First-principles data

Within PBE, AlBAsSb (space group R3m, no. 160) is found to have a calculated Eg^dir of 1.064 eV.
the SnTiSr2O6(100) surface (space group I4/m, no. 87) (5.6 Å slab) was studied in PBEsol, where its average nearest-neighbor distance ⟨dNN⟩ equals 2.003 angstrom, its slab thickness between the outermost nuclei equals 4.759 angstrom and its shortest nearest-neighbor distance equals 1.750 angstrom.
the Al7Co(110) surface (space group P2/m, no. 10) (9.6 Å slab) was studied in PBEsol, where its average nearest-neighbor distance ⟨dNN⟩ equals 2.527 angstrom, its slab thickness between the outermost nuclei equals 7.842 angstrom and its shortest nearest-neighbor distance equals 2.389 angstrom.
Within PBEsol, the InNiPdSb(100) surface (space group Pmn21, no. 31) (3.6 Å slab) is found to have a work function Φ of 4.3 eV.
the TaScO4(110) surface (space group I41md, no. 109) (4.8 Å slab) was studied in PBEsol, where its ionization energy equals 8.0 eV.
Within SevenNet-0 (machine-learned potential), a neutral Te-on-S antisite in Ga2S2Te (space group I41md) (30-atom cell, from the pure elements) is found to have a formation enthalpy of 0.6 eV.
the CuNi2Ir(110) surface (space group Pmmm, no. 47) (8.5 Å slab) was studied in PBE, where its DOS near EF (about ±0.2 eV) equals 1.459 states/eV per atom, its spin polarization near the Fermi level equals -27.63 % and its largest on-site spin moment equals 0.540 μB.
Within mBJ, O_F in CrF3 (space group R-3c, no. 167) (sublattice concentration 1/24) (remark: doubtful) is found to have a total magnetic moment per cell of 23 μB and a largest on-site spin moment of 2.768 μB.
A free-standing 2D crystal of WS3 (space group P4/ncc, no. 130) (thickness 1 layer) was studied in HSE06, where its calculated Eg^dir equals 1.676 eV.
Within AM05, the CoRh(11-20) surface (space group R-3m, no. 166) (7.9 Å slab) is found to have a magnetic moment of 1.2 μ_B/atom.
VRuO4 (space group Cmmm, no. 65) was studied in PBEsol, where its cell volume per atom equals 10 Å³ per atom.
Within PBE+D3, the ZnCuS2(010) surface (space group Pmc21, no. 26) (13.0 Å slab) is found to have a work function Φ of 5.6 eV.
YLa5O9 (space group Cm, no. 8) was studied in r2SCAN, where its a-axis length equals 13.86 angstrom, its length of lattice vector b equals 3.909 angstrom and its unit-cell parameter c equals 9.084 angstrom.
A (001) slab of BiSn (roughly 10 Å in thickness, outermost Sn sites occupied by Ga) was studied in PBE, where its DOS near EF (about ±0.2 eV) equals 0.484 states/eV per atom.
the BiCuOTe(100) surface (space group P4/nmm, no. 129) (8.0 Å slab) was studied in PBEsol, where its average nearest-neighbor distance ⟨dNN⟩ equals 2.325 angstrom, its slab thickness between the outermost nuclei equals 6.150 angstrom and its shortest nearest-neighbor distance equals 2.112 angstrom.
The (11-20) surface of MoP (space group P-6m2) (4.8 Å film) was studied in PBE, where its work function Φ equals 4.8 eV.